Calculations on orthorhombic tridymite (SiO₂) in No. 20 with GGA-PBEsol yield a lowest optical phonon at the zone centre (negative if imaginary) of 43.92 cm⁻¹ and a mean electronic relative permittivity of 2.215. Measurements on SiO2 (α-quartz, P3121) find an electronic permittivity of 2.4.
With SevenNet-l3i5 (machine-learned potential), we obtain for CoRu₃Si₈ in No. 221 a lowest optical phonon at the zone centre (negative if imaginary) of 46.85 cm⁻¹.
Calculations on BiSbSe3 in R3m with SevenNet-l3i5+D3(BJ) (machine-learned potential) yield a lowest optical phonon at the zone centre (negative if imaginary) of 43.76 cm⁻¹.
Calculations on TiNbSi₄ in No. 38 with PET-OMat-S (machine-learned potential) yield a lowest optical phonon at the zone centre (negative if imaginary) of 147.9 cm⁻¹.